Simulation summary

Hf solute at the Σ11 (332)/[1$\bar{1}$0] symmetrical tilt grain boundary of bcc Mo (on the Mo site under the strongest compression, 1 solute/0.93 nm²) was studied in r2SCAN meta-GGA (remark: this method missed its lab check), where its energy change on moving the solute from a substitutional site in bulk Mo to the segregation site equals 0.24 eV.